First-principles data

beta-silicon nitride (space group P63/m), N antisite on the Si site, total magnetic moment 0 μB for q = -3 and 1 μB for q = -4, metastable configuration at q = -3 by HISS (remark: a lower electronic state was found; one charge is never the lowest (negative U); the same atoms are lower as another defect; an unsure charge correction; one vibration describes it poorly; from an extrapolated curve; such values missed their lab check) -> Huang Rhys factor (charge -4, from the geometry of charge -3) 74